Relaxed structures from a DFT study of interstitial Ta in Al7BN8 (Cm)

They can include metastable forms and reference structures, such as a clean host or a free molecule. Learned potentials proposed many of the starting structures, and made any amorphous part.

A periodic cell (Al42B6N48Ta, charge +2, atomic moments summing to 0.7 μB), relaxed in r2SCAN with forces of up to 0.15 eV/Å left:
97
Lattice="9.7657 0 0.0055 4.8829 -9.1373 0.0027 -0.0177 0 -10.5579" pbc="T T T"
Al 9.788 -6.153 -10.541
Al 5.09 -6.115 -10.497
N 12.991 -6.106 -10.495
N 8.101 -3.082 -10.543
Al 9.968 -3.082 -10.548
N 3.224 -0.058 -10.5
Al 0.022 -0.011 -10.545
Al 5.09 -0.049 -10.497
Al 2.514 -4.631 -9.677
Al 7.496 -4.604 -9.668
N 10.446 -4.643 -9.675
Al 7.497 -1.561 -9.668
Al 2.515 -1.534 -9.676
N 10.447 -1.521 -9.675
N 5.54 -7.66 -9.586
Al 7.428 -7.704 -9.61
N 10.424 -7.641 -9.583
Al 12.312 -7.598 -9.607
N 5.541 -4.423 -9.483
N 5.541 -1.741 -9.482
B 6.051 -3.079 -8.595
N 8.184 -4.903 -7.977
N 8.184 -1.26 -7.978
Al 10.035 -4.737 -7.888
Al 10.036 -1.425 -7.888
N 7.957 -7.86 -7.758
Al 9.859 -7.66 -7.813
Al 4.977 -7.641 -7.815
N 12.84 -7.441 -7.754
N 2.911 -4.717 -7.787
Al 4.751 -4.745 -7.764
N 2.912 -1.447 -7.786
Al 4.751 -1.417 -7.762
N 5.443 -3.081 -7.139
Ta 7.76 -3.082 -7.136
Al 12.306 -9.057 -6.958
Al 7.423 -6.244 -6.961
N 5.575 -6.126 -6.96
N 10.243 -3.081 -6.982
N 5.575 -0.036 -6.959
N 5.768 -9.106 -6.935
B 7.346 -9.125 -6.933
N 10.65 -6.194 -6.934
B 12.229 -6.177 -6.93
Al 2.422 -3.082 -6.944
N 12.8 -6.13 -5.365
N 3.035 -0.034 -5.37
Al 4.925 -6.144 -5.227
N 8.039 -6.129 -5.227
Al 9.917 -6.141 -5.202
N 3.109 -3.082 -5.245
Al 4.99 -3.081 -5.248
Al 0.152 -0.021 -5.206
Al 4.925 -0.018 -5.226
N 8.039 -0.035 -5.227
N 7.936 -3.082 -5.085
Al 9.835 -3.081 -5.122
N 5.52 -4.615 -4.357
N 5.52 -1.547 -4.356
N 10.427 -7.68 -4.304
Al 12.305 -7.672 -4.317
N 5.544 -7.619 -4.307
Al 7.423 -7.629 -4.32
Al 7.401 -4.678 -4.261
Al 2.539 -4.593 -4.332
N 10.437 -4.609 -4.312
Al 2.538 -1.571 -4.333
N 10.436 -1.553 -4.311
Al 7.401 -1.485 -4.261
Al 4.996 -4.593 -2.571
Al 4.994 -1.57 -2.571
N 12.856 -7.771 -2.488
Al 9.889 -7.651 -2.531
Al 5.005 -7.649 -2.534
N 7.974 -7.532 -2.49
N 7.971 -4.767 -2.46
Al 9.89 -4.639 -2.537
N 3.09 -4.474 -2.499
N 3.088 -1.691 -2.499
Al 9.891 -1.524 -2.536
N 7.972 -1.398 -2.459
N 5.757 -6.099 -1.694
B 7.405 -6.14 -1.688
N 10.493 -6.146 -1.675
Al 12.333 -6.13 -1.67
B 2.49 -3.083 -1.747
N 5.607 -3.081 -1.707
Al 7.455 -3.083 -1.696
N 10.643 -3.081 -1.745
N 5.756 -0.062 -1.694
N 0.726 -0.016 -1.68
Al 2.567 -0.036 -1.675
B 7.404 -0.025 -1.688
N 7.895 -6.16 -0.125
N 3.013 -3.083 -0.123
Al 4.845 -3.082 -0.077
N 7.894 -0.005 -0.125

A periodic cell (Al42B6N48Ta, atomic moments summing to 0.6 μB), relaxed in r2SCAN with forces of up to 0.46 eV/Å left:
97
Lattice="9.7657 0 0.0055 4.8829 -9.1373 0.0027 -0.0177 0 -10.5579" pbc="T T T"
Al 9.755 -9.128 -10.465
Al 4.983 -6.063 -10.507
Al 9.768 -6.096 -10.547
N 12.868 -6.107 -10.52
Al 9.868 -3.057 -10.505
Al 4.885 -3.025 -10.55
N 7.987 -3.014 -10.523
Al 5.11 -9.128 -10.376
N 7.858 -9.13 -10.41
N 13.019 -9.13 -10.213
Al 7.383 -7.579 -9.581
N 10.358 -7.601 -9.614
N 5.541 -7.543 -9.57
Al 2.489 -4.596 -9.639
N 10.376 -4.605 -9.628
N 5.493 -4.515 -9.63
Al 7.372 -4.527 -9.637
N 10.426 -1.578 -9.567
Al 2.502 -1.543 -9.583
N 5.476 -1.518 -9.618
Al 12.256 -7.576 -9.546
Al 7.374 -1.546 -9.548
Al 4.95 -4.561 -7.859
Al 9.833 -4.559 -7.857
N 7.928 -7.723 -7.753
Al 4.946 -7.57 -7.824
Al 9.834 -7.615 -7.823
N 3.039 -4.683 -7.809
N 7.923 -4.44 -7.807
Al 4.954 -1.503 -7.826
Al 9.829 -1.549 -7.821
N 3.048 -1.399 -7.756
N 12.795 -7.447 -7.721
N 7.912 -1.675 -7.723
N 5.693 -9.128 -7.021
B 7.342 -9.13 -6.993
N 10.434 -9.127 -6.971
N 5.538 -6.055 -6.978
Al 7.376 -6.061 -6.978
N 10.585 -6.076 -7.012
B 12.222 -6.082 -6.971
Al 2.494 -3.061 -6.981
N 10.421 -3.064 -6.975
N 5.703 -3.041 -7.015
B 7.34 -3.04 -6.973
Al 12.27 -9.129 -6.94
N 7.886 -9.13 -5.404
N 12.719 -6.06 -5.406
N 7.836 -3.062 -5.409
Al 4.992 -9.128 -5.264
Al 9.774 -9.129 -5.258
Al 4.849 -6.078 -5.279
N 8.03 -6.055 -5.265
Al 9.897 -6.05 -5.273
N 3.148 -3.066 -5.268
Al 5.015 -3.07 -5.275
Al 9.732 -3.043 -5.276
N 12.877 -9.129 -5.193
Al 7.37 -7.561 -4.454
Al 2.486 -1.56 -4.457
N 5.536 -7.579 -4.441
N 10.343 -7.596 -4.354
Al 7.366 -4.597 -4.351
Al 2.484 -4.524 -4.353
N 5.463 -1.523 -4.356
Al 7.36 -1.528 -4.351
N 10.418 -1.539 -4.44
Al 12.241 -7.594 -4.349
N 5.483 -4.6 -4.333
N 10.366 -4.519 -4.331
Al 9.598 -7.454 -2.671
N 13.108 -7.358 -2.693
N 8.227 -1.764 -2.695
Al 4.717 -1.665 -2.673
Al 5.249 -7.495 -2.627
N 7.713 -7.384 -2.566
Al 9.814 -4.573 -2.56
Al 4.931 -4.547 -2.561
N 2.829 -1.736 -2.569
Al 10.133 -1.625 -2.625
N 7.91 -4.719 -2.499
N 3.028 -4.402 -2.501
N 9.536 -9.127 -1.834
B 10.929 -9.126 -1.815
N 5.519 -9.128 -1.687
Al 7.52 -9.129 -1.681
Ta 12.863 -9.128 -1.725
N 10.41 -6.114 -1.731
N 5.729 -5.987 -1.668
B 7.309 -6.015 -1.712
Al 12.268 -6.033 -1.705
B 2.427 -3.107 -1.714
Al 7.386 -3.088 -1.708
N 10.613 -3.132 -1.668
N 5.529 -3.005 -1.733
N 7.899 -6.071 -0.108
N 3.017 -3.051 -0.11

A periodic cell (Al42B6N48Ta, atomic moments summing to 0.6 μB), relaxed in r2SCAN with forces of up to 0.53 eV/Å left:
97
Lattice="9.7657 0 0.0055 4.8829 -9.1373 0.0027 -0.0177 0 -10.5579" pbc="T T T"
Al 14.605 -9.116 -10.511
Al 5.021 -6.091 -10.531
Al 9.773 -6.083 -10.526
N 12.91 -6.097 -10.531
Al 4.864 -3.027 -10.533
N 8.02 -3.04 -10.506
Al 9.889 -3.025 -10.499
N 3.141 -0.005 -10.52
Al 5.005 -0.021 -10.533
Al 12.241 -7.657 -9.769
N 5.579 -7.613 -9.674
Al 7.425 -7.631 -9.657
Al 2.506 -4.561 -9.682
N 5.507 -4.539 -9.663
Al 7.361 -4.538 -9.662
N 10.358 -7.606 -9.626
N 10.374 -4.583 -9.583
Al 2.47 -1.46 -9.613
N 5.496 -1.546 -9.602
Al 7.384 -1.542 -9.608
N 10.35 -1.477 -9.585
N 13.189 -8.498 -8.313
N 3.177 -4.256 -7.959
Al 5.148 -7.704 -7.889
Al 5.037 -4.523 -7.882
Al 9.664 -4.461 -7.859
N 7.876 -7.737 -7.775
Al 9.808 -7.636 -7.838
N 7.802 -4.47 -7.791
Al 4.948 -1.511 -7.835
Al 9.773 -1.493 -7.818
N 3.05 -1.288 -7.773
B 12.678 -7.34 -7.689
N 7.879 -1.845 -7.731
B 7.36 -9.13 -6.968
N 5.469 -6.099 -6.963
B 7.302 -3.092 -6.985
N 5.692 -3.036 -6.965
N 10.408 -3.03 -6.965
Al 2.482 -2.845 -6.965
N 5.546 -0.002 -6.971
Al 7.367 -6.104 -6.936
N 10.155 -6.019 -6.938
Al 7.373 -0.228 -6.927
N 0.884 -0.036 -6.945
Ta 12.122 -5.725 -6.811
N 7.894 -9.129 -5.35
N 7.865 -3.085 -5.352
Al 9.776 -9.132 -5.242
Al 4.939 -6.104 -5.164
N 7.899 -6.095 -5.17
N 3.105 -3.04 -5.228
Al 4.995 -3.047 -5.226
Al 9.754 -3.044 -5.234
Al 0.133 -0.015 -5.222
N 8.023 -0.04 -5.22
Al 9.732 -6.08 -5.12
N 12.848 -6.031 -4.926
Al 12.269 -7.685 -4.291
N 5.506 -7.632 -4.303
Al 7.363 -7.616 -4.3
N 10.375 -7.622 -4.33
N 5.496 -4.562 -4.298
Al 7.35 -4.58 -4.294
N 10.366 -4.539 -4.298
N 10.392 -1.556 -4.319
Al 2.5 -1.529 -4.325
N 5.499 -1.501 -4.338
Al 7.38 -1.534 -4.332
Al 2.484 -4.447 -4.173
Al 4.954 -1.53 -2.562
N 12.801 -7.78 -2.478
Al 4.949 -7.643 -2.536
Al 9.847 -7.609 -2.538
N 7.934 -7.486 -2.478
N 7.924 -4.696 -2.472
Al 9.83 -4.567 -2.513
Al 4.964 -4.542 -2.525
N 3.043 -1.634 -2.5
Al 9.841 -1.514 -2.544
N 7.93 -1.431 -2.527
N 3.049 -4.384 -2.406
Al 7.385 -9.136 -1.671
N 5.715 -6.091 -1.726
B 7.356 -6.09 -1.697
N 10.445 -6.088 -1.687
Al 12.286 -6.097 -1.695
B 2.471 -3.023 -1.658
N 5.554 -3.026 -1.683
Al 7.391 -3.036 -1.668
N 10.591 -3.036 -1.69
N 0.665 -0.009 -1.679
N 5.697 -0.009 -1.735
B 7.353 -0.035 -1.725
N 7.844 -0.053 -0.238
N 7.906 -6.077 -0.11
N 2.977 -2.995 -0.115

A periodic cell (Al42B6N48Ta, charge +3), relaxed in r2SCAN with forces of up to 0.49 eV/Å left:
97
Lattice="9.7657 0 0.0055 4.8829 -9.1373 0.0027 -0.0177 0 -10.5579" pbc="T T T"
Al 9.793 -6.162 -10.545
Al 5.087 -6.117 -10.504
N 12.99 -6.102 -10.492
N 8.1 -3.082 -10.538
N 3.225 -0.063 -10.496
Al 0.027 -0.003 -10.549
Al 5.088 -0.046 -10.503
Al 2.507 -4.63 -9.679
Al 7.506 -4.611 -9.693
N 10.431 -4.646 -9.666
Al 7.506 -1.554 -9.694
Al 2.508 -1.536 -9.678
N 10.432 -1.519 -9.666
N 5.541 -7.656 -9.587
Al 7.428 -7.709 -9.612
N 10.426 -7.644 -9.583
Al 12.312 -7.593 -9.609
N 5.552 -4.412 -9.483
N 5.551 -1.752 -9.482
B 6.022 -3.08 -8.644
N 8.151 -4.837 -7.931
Al 10.052 -4.735 -7.883
Al 10.052 -1.427 -7.884
N 8.15 -1.325 -7.933
N 7.958 -7.853 -7.76
Al 9.862 -7.666 -7.816
Al 4.981 -7.635 -7.818
N 12.842 -7.449 -7.755
Al 4.752 -4.751 -7.769
N 2.913 -4.71 -7.785
N 2.915 -1.453 -7.784
Al 4.752 -1.412 -7.768
Ta 7.745 -3.08 -7.18
N 5.524 -3.081 -7.137
N 5.577 -6.122 -6.959
N 10.227 -3.081 -6.981
N 5.576 -0.04 -6.958
N 5.761 -9.105 -6.938
B 7.346 -9.121 -6.926
Al 12.302 -9.042 -6.937
Al 7.419 -6.259 -6.939
N 10.643 -6.195 -6.936
B 12.229 -6.181 -6.922
Al 2.423 -3.082 -6.939
N 12.796 -6.133 -5.368
N 3.03 -0.031 -5.373
Al 4.922 -6.144 -5.224
N 8.043 -6.128 -5.222
Al 9.92 -6.144 -5.196
N 3.111 -3.081 -5.247
Al 4.985 -3.081 -5.225
Al 0.154 -0.019 -5.201
Al 4.922 -0.018 -5.224
N 8.043 -0.035 -5.222
N 7.927 -3.081 -5.13
Al 9.833 -3.081 -5.119
N 5.524 -4.615 -4.358
N 5.523 -1.547 -4.357
N 10.427 -7.682 -4.305
Al 12.305 -7.674 -4.308
N 5.544 -7.617 -4.308
Al 7.422 -7.627 -4.311
Al 7.402 -4.678 -4.262
Al 2.536 -4.593 -4.332
N 10.434 -4.606 -4.314
Al 2.535 -1.57 -4.331
N 10.433 -1.556 -4.314
Al 7.401 -1.484 -4.261
Al 4.997 -4.595 -2.571
Al 4.995 -1.568 -2.571
N 12.86 -7.773 -2.481
Al 5.01 -7.65 -2.534
Al 9.893 -7.651 -2.531
N 7.978 -7.53 -2.484
N 7.974 -4.763 -2.46
Al 9.893 -4.64 -2.535
N 3.091 -4.474 -2.501
N 3.089 -1.692 -2.501
Al 9.894 -1.523 -2.535
N 7.975 -1.402 -2.459
B 2.487 -3.083 -1.753
N 5.761 -6.098 -1.693
B 7.405 -6.143 -1.693
N 10.496 -6.145 -1.674
Al 12.335 -6.128 -1.67
N 5.607 -3.081 -1.71
Al 7.455 -3.083 -1.699
N 10.643 -3.081 -1.746
N 5.76 -0.063 -1.692
N 0.731 -0.017 -1.679
Al 2.57 -0.038 -1.675
B 7.404 -0.023 -1.693
N 7.9 -6.164 -0.117
N 3 -3.083 -0.12
Al 4.829 -3.082 -0.095
N 7.9 -0.001 -0.117
Al 9.987 -3.082 0.006

A periodic cell (Al42B6N48Ta, charge +1, atomic moments summing to 1.2 μB), relaxed in r2SCAN with forces of up to 0.47 eV/Å left:
97
Lattice="9.7657 0 0.0055 4.8829 -9.1373 0.0027 -0.0177 0 -10.5579" pbc="T T T"
Al 4.977 -6.056 -10.507
Al 9.764 -6.095 -10.544
N 12.864 -6.107 -10.526
Al 9.861 -3.064 -10.504
Al 4.882 -3.025 -10.546
N 7.982 -3.014 -10.53
Al 5.126 -9.128 -10.366
N 7.806 -9.129 -10.414
Al 9.668 -9.128 -10.38
N 12.991 -9.129 -10.262
Al 7.362 -7.564 -9.574
N 10.357 -7.608 -9.617
N 5.521 -7.54 -9.568
Al 2.487 -4.596 -9.64
N 10.374 -4.608 -9.628
N 5.491 -4.511 -9.631
Al 7.37 -4.526 -9.638
Al 2.479 -1.557 -9.577
N 10.404 -1.579 -9.565
N 5.475 -1.51 -9.62
Al 12.256 -7.56 -9.54
Al 7.373 -1.561 -9.544
Al 4.951 -4.559 -7.859
Al 9.835 -4.56 -7.856
N 7.929 -7.723 -7.761
Al 4.946 -7.567 -7.815
Al 9.836 -7.612 -7.815
N 3.04 -4.685 -7.813
N 7.924 -4.437 -7.81
Al 9.829 -1.553 -7.812
Al 4.955 -1.507 -7.818
N 3.048 -1.399 -7.764
N 12.797 -7.451 -7.725
N 7.913 -1.671 -7.728
N 5.698 -9.128 -7.025
B 7.345 -9.13 -6.999
N 10.435 -9.128 -6.969
N 5.545 -6.052 -6.981
Al 7.382 -6.059 -6.978
N 10.589 -6.078 -7.009
B 12.225 -6.074 -6.978
Al 2.5 -3.063 -6.981
N 10.428 -3.066 -6.978
N 5.707 -3.04 -7.011
B 7.342 -3.048 -6.981
Al 12.27 -9.129 -6.944
N 7.893 -9.13 -5.408
N 12.728 -6.047 -5.416
N 7.845 -3.075 -5.419
Al 4.997 -9.128 -5.27
Al 9.781 -9.129 -5.257
Al 4.86 -6.067 -5.285
N 8.041 -6.064 -5.264
Al 9.907 -6.056 -5.267
N 3.158 -3.057 -5.267
Al 5.024 -3.064 -5.269
Al 9.742 -3.053 -5.282
N 12.88 -9.129 -5.197
Al 7.37 -7.568 -4.464
Al 2.486 -1.553 -4.467
N 5.536 -7.576 -4.448
Al 12.262 -7.573 -4.388
Al 7.372 -4.607 -4.354
Al 2.49 -4.515 -4.356
Al 7.38 -1.548 -4.39
N 10.418 -1.542 -4.445
N 10.362 -7.608 -4.33
N 5.49 -4.597 -4.331
N 10.373 -4.523 -4.329
N 5.48 -1.511 -4.332
Al 9.588 -7.438 -2.663
N 13.095 -7.376 -2.703
Al 4.705 -1.682 -2.665
N 8.214 -1.746 -2.705
Al 5.254 -7.482 -2.642
N 7.711 -7.406 -2.566
Al 9.819 -4.577 -2.56
Al 4.936 -4.543 -2.562
N 2.827 -1.714 -2.568
Al 10.139 -1.638 -2.639
N 7.914 -4.725 -2.5
N 3.032 -4.396 -2.502
N 9.58 -9.128 -1.769
B 10.932 -9.128 -1.787
N 5.489 -9.128 -1.693
Al 7.486 -9.128 -1.684
Ta 12.925 -9.129 -1.715
N 10.413 -6.116 -1.725
N 5.726 -5.989 -1.67
B 7.308 -6.015 -1.706
Al 12.269 -6.027 -1.71
B 2.425 -3.107 -1.708
Al 7.386 -3.094 -1.713
N 10.61 -3.131 -1.668
N 5.531 -3.003 -1.727
N 7.894 -6.074 -0.11
N 3.011 -3.047 -0.113

A periodic cell (Al42B6N48Ta, charge +4, atomic moments summing to 0.6 μB), relaxed in r2SCAN:
97
Lattice="9.7657 0 0.0055 4.8829 -9.1373 0.0027 -0.0177 0 -10.5579" pbc="T T T"
Al 4.92 -9.129 -10.552
Al 9.803 -6.173 -10.55
Al 5.083 -6.131 -10.519
N 12.993 -6.089 -10.492
N 8.079 -3.082 -10.513
Al 9.961 -3.082 -10.548
N 3.228 -0.075 -10.497
Al 5.083 -0.033 -10.519
Al 2.493 -4.628 -9.677
Al 7.531 -4.644 -9.722
N 10.41 -4.648 -9.661
Al 2.494 -1.537 -9.676
Al 7.531 -1.521 -9.722
N 10.411 -1.515 -9.66
N 5.545 -7.65 -9.586
Al 7.429 -7.724 -9.611
N 10.43 -7.65 -9.584
Al 12.313 -7.578 -9.608
N 5.565 -4.391 -9.478
N 5.565 -1.773 -9.477
B 5.889 -3.081 -8.697
N 8.113 -4.81 -7.929
Al 10.041 -4.728 -7.879
N 8.112 -1.354 -7.93
Al 10.04 -1.434 -7.879
N 7.96 -7.852 -7.762
Al 9.865 -7.664 -7.817
Al 4.984 -7.637 -7.818
N 12.844 -7.449 -7.758
Al 4.745 -4.778 -7.765
N 2.915 -4.705 -7.788
N 2.917 -1.458 -7.787
Al 4.746 -1.385 -7.763
N 5.56 -3.081 -7.179
Ta 7.749 -3.082 -7.079
N 5.581 -6.129 -6.955
N 10.21 -3.081 -6.968
N 5.58 -0.033 -6.955
N 5.754 -9.111 -6.941
B 7.342 -9.121 -6.927
Al 12.3 -9.032 -6.93
Al 7.417 -6.268 -6.933
N 10.636 -6.188 -6.94
B 12.226 -6.181 -6.924
Al 2.416 -3.082 -6.944
N 12.795 -6.131 -5.375
N 3.029 -0.033 -5.38
N 3.112 -3.082 -5.255
Al 4.922 -6.148 -5.223
N 8.05 -6.128 -5.222
Al 9.926 -6.147 -5.194
Al 4.973 -3.082 -5.208
Al 0.159 -0.017 -5.198
Al 4.922 -0.014 -5.223
N 8.049 -0.036 -5.223
N 7.947 -3.081 -5.108
Al 9.873 -3.081 -5.101
N 5.535 -4.613 -4.367
N 5.535 -1.549 -4.367
N 10.433 -7.684 -4.307
Al 12.31 -7.671 -4.31
N 5.55 -7.616 -4.309
Al 7.427 -7.63 -4.312
Al 2.54 -4.597 -4.331
N 10.439 -4.611 -4.307
Al 2.539 -1.566 -4.331
N 10.438 -1.551 -4.307
Al 7.409 -4.702 -4.24
Al 7.409 -1.461 -4.239
Al 4.999 -4.598 -2.579
Al 4.998 -1.565 -2.579
N 12.863 -7.774 -2.482
Al 5.013 -7.653 -2.539
Al 9.897 -7.648 -2.536
N 7.981 -7.529 -2.485
Al 9.9 -4.642 -2.529
N 3.094 -4.471 -2.503
N 3.093 -1.694 -2.504
Al 9.901 -1.521 -2.528
N 7.981 -4.762 -2.447
N 7.982 -1.403 -2.446
B 2.484 -3.083 -1.758
B 7.408 -6.152 -1.697
N 5.765 -6.099 -1.697
N 10.503 -6.148 -1.675
Al 12.34 -6.127 -1.674
N 5.61 -3.081 -1.726
Al 7.454 -3.083 -1.693
N 10.64 -3.081 -1.739
N 5.765 -0.063 -1.697
N 0.737 -0.015 -1.679
Al 2.574 -0.039 -1.68
B 7.408 -0.013 -1.697
N 12.791 -9.117 -0.116
N 7.908 -6.186 -0.119
N 2.99 -3.083 -0.117
Al 4.813 -3.082 -0.133

A periodic cell (Al42B6N48Ta, atomic moments summing to 0.6 μB), relaxed in r2SCAN with forces of up to 0.53 eV/Å left:
97
Lattice="9.7657 0 0.0055 4.8829 -9.1373 0.0027 -0.0177 0 -10.5579" pbc="T T T"
Al 7.368 -4.621 -9.848
Al 7.367 -1.469 -9.848
Al 7.353 -7.69 -9.663
N 5.474 -7.647 -9.662
N 10.358 -7.579 -9.659
Al 12.236 -7.538 -9.66
Al 2.476 -4.582 -9.737
N 5.491 -4.561 -9.705
N 10.381 -4.593 -9.74
Al 2.476 -1.509 -9.737
N 5.49 -1.527 -9.704
N 10.381 -1.496 -9.739
N 8.036 -4.776 -8.053
N 8.036 -1.314 -8.052
Al 4.836 -4.632 -7.963
Al 9.944 -4.629 -7.955
Al 4.836 -1.458 -7.962
Al 9.944 -1.46 -7.954
Al 4.934 -7.593 -7.896
Al 9.816 -7.634 -7.893
N 2.959 -4.706 -7.874
N 2.959 -1.385 -7.873
N 7.906 -7.81 -7.822
N 12.79 -7.419 -7.818
Ta 7.417 -3.044 -7.263
N 5.378 -3.045 -7.153
N 10.396 -3.044 -7.089
N 5.702 -9.103 -7.045
B 7.325 -9.132 -7.042
Al 12.258 -9.033 -7.01
Al 7.375 -6.194 -7.014
N 5.535 -6.071 -7.047
N 10.585 -6.122 -7.044
B 12.209 -6.097 -7.039
Al 2.509 -3.046 -7.03
N 5.535 -0.018 -7.047
N 12.754 -6.077 -5.455
N 2.988 -0.014 -5.46
Al 5.002 -9.135 -5.296
Al 9.753 -9.131 -5.322
N 12.882 -9.108 -5.27
Al 4.871 -6.096 -5.325
N 8 -6.119 -5.273
Al 9.886 -6.091 -5.295
N 3.13 -3.045 -5.294
Al 5.054 -3.045 -5.292
B 7.76 -3.045 -5.331
Al 9.842 -3.046 -5.279
N 5.497 -7.588 -4.408
Al 7.375 -7.643 -4.401
N 10.379 -7.638 -4.406
Al 12.257 -7.584 -4.398
N 5.456 -4.625 -4.363
N 10.42 -4.577 -4.408
Al 2.517 -4.537 -4.406
Al 2.515 -1.553 -4.406
N 5.454 -1.464 -4.363
N 10.418 -1.512 -4.408
Al 7.302 -4.81 -4.155
Al 7.301 -1.283 -4.156
N 8.071 -3.046 -3.965
N 12.802 -7.661 -2.573
Al 4.945 -7.622 -2.627
N 7.921 -7.567 -2.576
Al 9.828 -7.604 -2.625
Al 4.931 -4.567 -2.584
Al 9.804 -4.592 -2.642
N 3.029 -4.423 -2.552
N 3.026 -1.669 -2.553
Al 4.929 -1.522 -2.584
Al 9.804 -1.498 -2.642
N 7.906 -4.92 -2.395
N 7.907 -1.171 -2.396
Al 7.434 -3.045 -1.926
N 5.543 -9.13 -1.769
N 10.568 -9.1 -1.759
N 5.686 -6.125 -1.762
N 10.426 -6.095 -1.767
B 2.448 -3.046 -1.795
N 5.573 -3.044 -1.785
N 10.563 -3.044 -1.809
B 12.237 -9.047 -1.703
B 7.354 -6.181 -1.705
Al 12.256 -6.063 -1.743
Al 2.49 -0.028 -1.749
N 12.748 -9.028 -0.158
N 7.866 -6.201 -0.161
N 3.007 -3.046 -0.18
Al 4.879 -9.119 -0.064
Al 9.762 -6.108 -0.061
Al 4.914 -3.045 -0.066
N 8.002 -3.044 -0.074
Al 9.883 -3.045 -0.06
Al 9.88 -9.109 -0.028
Al 4.997 -6.118 -0.03
N 12.899 -6.076 -0.017
N 3.133 -0.014 -0.023

A periodic cell (Al42B6N48Ta, charge +5), relaxed in r2SCAN with forces of up to 0.22 eV/Å left:
97
Lattice="9.7657 0 0.0055 4.8829 -9.1373 0.0027 -0.0177 0 -10.5579" pbc="T T T"
Al 4.922 -9.122 -10.553
Al 9.805 -6.179 -10.551
Al 5.075 -6.146 -10.536
N 12.992 -6.083 -10.49
N 8.061 -3.082 -10.496
Al 9.954 -3.081 -10.549
N 3.227 -0.081 -10.495
Al 5.075 -0.016 -10.537
Al 7.555 -4.657 -9.731
Al 2.481 -4.628 -9.677
N 10.393 -4.648 -9.655
Al 2.482 -1.537 -9.677
Al 7.554 -1.508 -9.732
N 10.394 -1.515 -9.654
Al 7.426 -7.731 -9.608
N 10.429 -7.652 -9.583
N 5.544 -7.648 -9.586
Al 12.31 -7.571 -9.605
N 5.549 -4.368 -9.495
N 5.55 -1.795 -9.494
B 5.702 -3.081 -8.776
N 8.076 -4.771 -7.916
Al 10.03 -4.729 -7.877
N 8.074 -1.393 -7.917
Al 10.029 -1.434 -7.876
N 7.961 -7.851 -7.762
Al 9.865 -7.658 -7.818
Al 4.983 -7.643 -7.82
N 12.845 -7.451 -7.758
Al 4.746 -4.806 -7.759
N 2.917 -4.702 -7.789
N 2.919 -1.464 -7.789
Al 4.747 -1.357 -7.758
N 5.636 -3.081 -7.268
N 5.586 -6.141 -6.955
Ta 7.816 -3.08 -6.977
N 5.585 -0.021 -6.954
N 5.751 -9.117 -6.942
B 7.342 -9.12 -6.924
Al 12.3 -9.03 -6.926
Al 7.418 -6.271 -6.929
N 10.633 -6.182 -6.94
B 12.225 -6.182 -6.921
Al 2.42 -3.083 -6.948
N 10.185 -3.081 -6.948
N 12.8 -6.133 -5.379
N 3.034 -0.032 -5.384
N 3.117 -3.082 -5.262
Al 4.926 -6.156 -5.226
N 8.058 -6.124 -5.223
Al 9.933 -6.149 -5.191
Al 4.966 -3.082 -5.177
Al 0.167 -0.014 -5.197
Al 4.925 -0.007 -5.225
N 8.057 -0.039 -5.223
N 7.975 -3.082 -5.059
Al 9.922 -3.081 -5.061
N 5.548 -4.616 -4.378
N 5.548 -1.546 -4.378
N 10.44 -7.685 -4.307
Al 12.315 -7.67 -4.31
N 5.556 -7.615 -4.31
Al 7.432 -7.631 -4.313
Al 2.55 -4.606 -4.329
N 10.452 -4.622 -4.296
Al 2.549 -1.558 -4.33
N 10.451 -1.54 -4.296
Al 7.417 -4.726 -4.215
Al 7.418 -1.438 -4.215
Al 5.002 -4.607 -2.591
Al 5.001 -1.556 -2.591
N 12.867 -7.776 -2.482
Al 5.017 -7.656 -2.542
Al 9.9 -7.644 -2.539
N 7.985 -7.526 -2.485
Al 9.905 -4.646 -2.521
N 3.099 -4.471 -2.504
N 3.098 -1.694 -2.505
Al 9.905 -1.516 -2.52
N 7.987 -4.766 -2.432
N 7.988 -1.399 -2.432
B 2.475 -3.083 -1.763
N 5.617 -3.081 -1.761
B 7.41 -6.159 -1.698
N 5.769 -6.1 -1.703
N 10.507 -6.15 -1.67
Al 12.342 -6.128 -1.675
Al 7.457 -3.082 -1.69
N 10.634 -3.08 -1.74
N 5.768 -0.061 -1.704
N 0.741 -0.012 -1.675
Al 2.576 -0.037 -1.681
B 7.41 -0.007 -1.698
Al 4.778 -3.081 -0.205
N 12.789 -9.107 -0.111
N 7.906 -6.196 -0.114
N 2.969 -3.083 -0.122
